Calculated properties

Formula & Space group & Case & Functional & Result \\
\hline
MoSe$_4$Te$_4$W$_3$ & #6 & -1.5% (001) biaxial strain & rev-vdW-DF2 & N(E) within ~0.4 eV of E$_F$ 0.299 states/eV per atom; strain energy 6.479 meV/atom; average in-plane normal stress (+ tensile, − compressive) -2.813 GPa \\
As$_2$CV$_2$ & #166 & - & r²SCAN+D3(BJ) & V/N 15 Å³/atom \\
Ba2Y2S5 & Ima2 & - & B3LYP & calculated direct gap E$_g$,dir 3.369 eV \\
InGaO3 & P61 & -3% uniaxial strain along [0001] & r²SCAN & strain energy 3.457 meV/atom; σ (uniaxial, tension positive) -2.171 GPa \\